Computed values

Calculations on monoclinic K3PrPm2O6 (potassium praseodymium promethium oxide) in C2/m with r2SCAN shifted to the HSE06 gap yield a refractive index at long wavelengths of 1.84, an electronic permittivity of 3.38, a refractive index at 589 nm of 1.87, a birefringence at long wavelengths of 0.090, a birefringence at 589 nm of 0.098 and a Abbe number of 37. With r2SCAN+rVV10, we obtain for trigonal Rb3Mg2SnCl9 (rubidium magnesium tin chloride) in P-3m1 an electron density of states mass of 0.46 m_e, an effective density of conduction states at 300 K of 7.9e+18 per cm³, a distance to the next conduction band of 0.42 eV, a hole mass of 2.1 m_e, a hole density of states mass of 5.1 m_e and an effective density of valence states at 300 K of 2.9e+20 per cm³.